a-InGaZnO<sub>4</sub> at a low density of 4.75 g/cm³, O atom (bonded to 2 Ga and 1 Zn; 3.13 Å from the defect) at an O vacancy (charge +2; the missing O was bonded to 1 In, 1 Ga and 1 Zn; nearest metals In at 2.3 Å, Zn at 2.4 Å, Ga at 2.7 Å, Zn at 2.9 Å and Zn at 3.5 Å) by r2SCAN meta-GGA (remark: such values missed their lab check; a learned potential made the glass; includes a lasting rearrangement of the glass) => oxygen-17 quadrupolar coupling C_Q 4.07 MHz, electric-field-gradient (EFG) asymmetry η 0.54